{"formula": "Si₀.₅Ge₀.₅(100) 2×1 with a single F bonded to each dimer atom", "case": "etch step H(g) → H (on the site's own Si), with the surface's Ge-Si parted (the first reaction of H• near the Si-Ge dimer bond of (*Ge)2(*GeF)SiF), initial first coordination shell of one Si: F at 1.59 Å and Ge at 2.38, 2.39, 2.46 Å, in-plane cell area 1.22 nm²", "xc": "HSE06-D3(BJ)//r2SCAN+rVV10", "remark": "not checked against measurements; its electronic state is in doubt; one random arrangement of the alloy", "reaction energy (from the separated reactants to the product) [eV]": -1.20}
{"formula": "clean (110) facet of Mo", "case": "reaction SiMe3(NMe2) → C5H14NSi* + H* (by C-H scission; SiMe3(NMe2) = (dimethylamino)trimethylsilane), supercell area of 1.12 nm²", "xc": "r2SCAN+rVV10", "remark": "not checked against measurements", "reaction energy (from the separated reactants to the adsorbed products, with the surface annealed) [eV]": -2.35}
{"formula": "a-SiO₂ with OH:Si = 1:6 (Si₃₆O₇₅H₆ cell)", "case": "reaction Si-OH + H2O → Si-OH + H2O of one molecule with one Si-OH bond, attack at Si 4-fold coordinated by O, leaving O linked to 1 H and 1 Si with a 116° bond angle, one 1.62 Å bond chosen for low product energy", "xc": "rev-vdW-DF2 on r2SCAN+rVV10 geometries", "remark": "the same calculation in r2SCAN+rVV10 missed its lab check on reaction energies; the glass is a bond-switching model; an exchange, so it measures only a rearrangement of the glass", "reaction energy (from the free gas and the empty glass, with the by-product removed to the gas, negative if favourable) [eV]": -0.08}
{"formula": "non-crystalline Si₃N₄ with 4.3 surface NH₂ and 4.3 surface NH per square nanometer", "case": "reaction N-[C2H6ClSi]* + Hf(NMe2)4 → N-Hf(NMe2)3* + [C2H6ClSi]NMe2 (Hf(NMe2)4 = tetrakis(dimethylamido)hafnium) at a full inhibitor layer of dichlorodimethylsilane (bound by SiMe2Cl2 + H* → SiC2H6Cl* + HCl; 2.6 per nm²), less one molecule per cell,, supercell area of 1.16 nm²", "xc": "optB88-vdW//r2SCAN+rVV10", "remark": "not checked against measurements; its edge-sharing tetrahedra may be unusually reactive; one patch of a glass that a learned potential made; the slab has a lower form", "reaction energy (from the separated reactants to the adsorbed products) [eV]": 1.48, "reaction energy (from the separated reactants to the separated products) [eV]": -0.13}
{"formula": "amorphous SiO2 with 4.1 OH per nm²", "case": "reaction O-H* + Mo(PhEt)2 → O-Mo(PhEt)(PhEt·H)* (Mo(PhEt)2 = bis(ethylbenzene)molybdenum) at a full inhibitor layer of trimethoxy(propyl)silane (bound by Si(nPr)(OMe)3 + H* → SiC5H13O2* + CH4O; 2.8 per nm²), less one molecule per cell,, 1.45 nm² cell", "xc": "rev-vdW-DF2//r2SCAN+rVV10", "remark": "not checked against measurements; a spectator ligand has slipped on or left its metal; one patch of a glass that a learned potential made; the slab has a lower form", "reaction energy (from the separated reactants to the adsorbed products) [eV]": 0.45}
{"formula": "otherwise H-covered Si(001) with a (2×1) reconstruction", "case": "reaction SiH3* + H* → SiH2* + H2(g) (elimination from an adsorbed fragment; the group's H leaves with the other site's H) at the two atoms of one dimer (Si-SiH3 and Si-H), surface supercell of 2.36 nm²", "xc": "HSE06-D3(BJ)//r2SCAN+rVV10", "remark": "not checked against measurements", "reaction energy (to the separated products, at the best site found) [eV]": 1.44}
{"formula": "reaction CHCCH* → CHC* + CH* on Si-terminated IrSi(011) (axes b < a < c)", "xc": "RPBE//rev-vdW-DF2", "remark": "not checked against measurements", "reaction energy (each species adsorbed separately) [eV]": 0.95}
{"formula": "surface dissociation step CH₃O* + * → CH₃* + O* on Al/Sc-terminated Al₃Sc(111)", "xc": "r2SCAN+rVV10//rev-vdW-DF2", "remark": "not checked against measurements", "reaction energy (each species adsorbed separately) [eV]": -1.42}
{"formula": "amorphous Si2N2O with 1.7 NH2, 3.4 OH and 3.4 NH per nm²", "case": "reaction N-H* + SiH4 → N-SiH3* + H2, 1.18 nm² cell", "xc": "rev-vdW-DF2//r2SCAN+rVV10", "remark": "not checked against measurements; its edge-sharing tetrahedra may be unusually reactive; one patch of a glass that a learned potential made; the slab has a lower form", "reaction energy (from the separated reactants to the adsorbed products) [eV]": -0.46, "reaction energy (from the separated reactants to the separated products) [eV]": -0.42, "desorption energy of the gaseous product [eV]": 0.04}
{"formula": "reaction Al(N(CH3)2)2(dmap)* → Al(N(CH3)2)(dmap)* + N(CH3)2* on Al/Ni-terminated NiAl(110)", "case": "dmap: 1-dimethylamino-2-propoxide", "xc": "optB88-vdW//rev-vdW-DF2", "remark": "this method puts whole depositions too far uphill", "reaction energy (each species adsorbed separately) [eV]": 0.20}
{"formula": "porous organosilicate glass (SiCOH) with a CH3:Si ratio of 2:3 (Si₂₇C₁₈O₄₅H₅₄ model)", "case": "reaction Si-O + H2O → Si-OH + H-O of one molecule with one Si-O bond, lowest-lying among such bonds considered", "xc": "r2SCAN+rVV10", "remark": "this method missed its lab check on reaction energies; the glass is a bond-switching model", "reaction energy (from the free gas and the empty glass, negative if favourable) [eV]": -0.37}
{"formula": "amorphous HfO₂ with 6.7×10¹⁴ OH/cm²", "case": "reaction O-[C4H12NSi]* + HfCl4 → O-HfCl3* + [C4H12NSi]Cl at a full inhibitor layer of bis(dimethylamino)dimethylsilane (bound by SiMe2(NMe2)2 + H* → SiC4H12N* + C2H7N; 1.7 per nm²), supercell area of 1.19 nm²", "xc": "HSE06-D3(BJ)//r2SCAN+rVV10", "remark": "not checked against measurements; one patch of a glass that a learned potential made", "reaction energy (from the separated reactants to the adsorbed products) [eV]": -0.44, "reaction energy (from the separated reactants to the separated products) [eV]": 0.16}
{"formula": "the reaction SiH3SiHSiH3* → SiH3SiH* + SiH3* on Si-terminated Mo3Si(110)", "xc": "RPBE//rev-vdW-DF2", "remark": "not checked against measurements; an adsorbate has partly split", "reaction energy (each species adsorbed separately) [eV]": -0.60}
{"formula": "surface dissociation step Hf(NH)I* + * → HfNI* + H* on Hf/N-terminated HfN(100)", "xc": "rev-vdW-DF2", "remark": "this method puts whole depositions too far uphill; the program warned about an electronic state", "reaction energy (each species adsorbed separately) [eV]": 0.46}
{"formula": "transformation of surface-bound Cp into surface-bound CHCHCHCHCH on Ru(10-11)", "xc": "optB88-vdW//rev-vdW-DF2", "remark": "not checked against measurements", "reaction energy (each species adsorbed separately) [eV]": 0.01}
{"formula": "the reaction SiHI* → SiH* + I* on Si-terminated C49-TiSi2(021) (axes a < c < b)", "xc": "rev-vdW-DF2", "remark": "not checked against measurements", "reaction energy (each species adsorbed separately) [eV]": -0.79}
{"formula": "clean (110) facet of W", "case": "reaction MoCl5 → MoCl5* (between the inhibitors) at a full inhibitor layer of hexanethiol (bound by HexSH → C6H13S* + ½ H2; 6.1 per nm²), less one molecule per cell,, supercell area of 1.48 nm²", "xc": "rev-vdW-DF2//r2SCAN+rVV10", "remark": "not checked against measurements; the inhibitors move aside, over an unknown barrier; the reference layer relaxed to a lower form", "reaction energy (from the separated reactants to the adsorbed products) [eV]": -3.42}
{"formula": "clean (111) facet of Cu", "case": "reaction Mo(cht)(CO)3 → Mo(cht)(CO)2* + CO* (Mo(cht)(CO)3 = tricarbonyl(cycloheptatriene)molybdenum), supercell area of 0.88 nm²", "xc": "optB88-vdW//r2SCAN+rVV10", "remark": "not checked against measurements", "reaction energy (from the separated reactants to the adsorbed products, with the surface annealed) [eV]": -1.40}
{"formula": "otherwise clean Si(001)-(2×1) with one subsurface C atom directly below the reaction site", "case": "reaction PH2* → PH* + H* (decomposition of an adsorbed fragment; the group's H moves to a surface Si atom that is three or more bonds from its site, and its P atom bonds to a surface Si atom that is two bonds from its site) at the two atoms of one dimer (Si-PH2 and Si-H), surface supercell of 2.36 nm²", "xc": "r2SCAN+rVV10", "remark": "not checked against measurements; the initial surface has a lower form", "reaction energy [eV]": -1.49, "reaction energy (to the product, at the best site found) [eV]": -1.54}
{"formula": "the reaction CH3CH2C* → CH3CHC* + H* on Ir(111)", "xc": "r2SCAN+rVV10//rev-vdW-DF2", "remark": "not checked against measurements", "reaction energy (each species adsorbed separately) [eV]": -0.05}
{"formula": "amorphous Al2O3 with 7.2 OH per nm²", "case": "reaction [C4H9O3P]H* + MoCl5 → [C4H9O3P]MoCl4* + HCl at a full inhibitor layer of butylphosphonic acid (bound by BuPO3H2 + OH* → PC4H10O3* + H2O; 5.4 per nm²), less one molecule per cell,, 1.11 nm² cell", "xc": "HSE06-D3(BJ)//r2SCAN+rVV10", "remark": "not checked against measurements; a chelated product may be lower; one patch of a glass that a learned potential made; the reference layer relaxed to a lower form; the slab has a lower form", "reaction energy (from the separated reactants to the separated products) [eV]": -0.72}
{"formula": "the reaction Ti(N(CH3)2)(NH3)(Cp)* → Ti(HN(CH3)2)(NH2)(Cp)* on N/Ti-terminated TiN(100)", "xc": "r2SCAN+rVV10//rev-vdW-DF2", "remark": "this method puts whole depositions too far uphill", "reaction energy (each species adsorbed separately) [eV]": 0.00}
{"formula": "reaction Mo(N(CH3)2)4* → Mo(N(CH3)2)3* + N(CH3)2* on Mo/N-terminated β-Mo2N(001)", "xc": "rev-vdW-DF2", "remark": "this method puts whole depositions too far uphill", "reaction energy (each species adsorbed separately) [eV]": -1.50}
{"formula": "reaction AlH(Cp)* → Al(Cp)* + H* on Al-terminated γ-TiAl(110)", "xc": "rev-vdW-DF2", "remark": "this method puts whole depositions too far uphill", "reaction energy (each species adsorbed separately) [eV]": -0.45}